Computed values

Compound, Space group, System, Functional, Remark, EA [eV], experiment
2H-zinc monoselenide(10-10), -, 3.4 Å film, HSE06@PBE, -, 3.09, ZnSe (F-43m): electron affinity = 4.09 eV (300 K)
Cu2InAlO4, P-3m1, "(10-10) surface, 5.3 Å film", GGA-PBEsol, -, 4.33, -
monoclinic Zn2Te3O8(001), "C2/c, no. 15", 17.3 Å film, GGA-PBE, -, 2.53, -
chalcopyrite-type LiPN2(110), -, 6.4 Å film, GGA-PBE, -, 2.95, -
rhombohedral WSSe, "R3m, no. 160", "2D sheet, 2 layers", PBE+D3(BJ), doubtful, 4.52, -
sodium aluminum silicide (NaAlSi), -, "(100) surface slab, about 8 Å thick", r2SCAN+D3(BJ), -, 3.22, -
rhombohedral ordered Mg0.5Zn0.5S0.5Se0.5(11-20), "R3m, no. 160", 8.1 Å film, r²SCAN, -, 3.27, -
rhombohedral tin zinc selenide (SnZnSe2), "R3m, no. 160", "2D sheet, 2 layers", rev-vdW-DF2, doubtful, 5.77, -
GaS (gallium monosulfide), -, "Ge incorporated on the Ga sublattice in a sheet, 1 in 18", HSE, -, 3.77, -
rutile TiO2, P42/mnm, "(001) surface, 5.9 Å film", r²SCAN, -, 4.11, "TiO2 (rutile, P42/mnm): electron affinity = 4 eV (single crystal, derived from Au barrier height, assuming effective mass 9 m0, Au Schottky barrier)"
monoclinic ordered WS1.5Se0.5, "Pm, no. 6", "2D sheet, 1 layer", r2SCAN+D3(BJ), -, 3.82, -
InP (indium monophosphide), -, "(110) surface slab, about 8 Å thick, with As for the outermost P", PBE+D4, -, 3.77, -
rutile germanium(IV) oxide(101), -, 4.8 Å film, HSE06@PBE, -, 4.11, -
GeSb2SeTe3, -, sheet, GGA-PBEsol, doubtful, 4.03, -
rhombohedral ordered In0.5Ga0.5Se, "R3m, no. 160", "2D sheet, 3 layers", LDA, doubtful, 5.04, -
rhombohedral ordered CdS0.6Se0.2Te0.2(11-20), "R3m, no. 160", 8.5 Å film, r²SCAN, -, 4.10, -